Simulation summary

Q: What does r2SCAN + Boltzmann transport with a constant relaxation time give for Sr₃Rh₈B₆ (Fmmm) (r2SCAN-relaxed structure, a < b < c) (remark: this method missed its lab check on Hall coefficients for a constant mean free path)?
A: The ordinary R_H at 295 K (H ∥ a, low-field limit, negative if electron-like) is 5.36 ×10⁻¹⁰ m³/C, the ordinary Hall coefficient for B ∥ b and ω_cτ ≪ 1 at 295 K (R_H < 0 for electrons) is 2.23 ×10⁻¹⁰ m³/C, the low-field ordinary Hall coefficient R_H at 295 K for B ∥ c is 6.35 ×10⁻¹⁰ m³/C and the directionally averaged low-field Hall coefficient R_0 at T = 295 K is 4.64 ×10⁻¹⁰ m³/C.

Task: estimate the PBEsol on r2SCAN+rVV10 geometries result for a free-standing (101) film of 5 cation layers cut from tetragonal (P42/nmc) ZrO2 (indexed on a 3.6 × 3.6 × 5.2 Å cell, with 4 × (O replaced by NH) on each face per 45 Å² cell) (remark: not checked against measurements; sensitive to the arrangement of H).
Answer: size of the vacuum-level shift from one face to the other 0.01 eV